Calculated properties

Formula	Symmetry	System	Functional	Ionization energy [eV]
CaSbO4(110) surface	P-1, #2	film 11.4 angstroms in thickness	HSE06	7.32